DFT results

In₃RhIrTi₃ (#143) | HSE | DOS near E_F (about ±0.4 eV): 0.299 states/eV per atom
ZrTaS₄ (#10), neutral vacant sulfur site (Va_S) (next to 1 Ta and 2 Zr), periodic cell with 24 atoms | r²SCAN+D3(BJ) | DOS near E_F (about ±0.4 eV): 0.415 states/eV per atom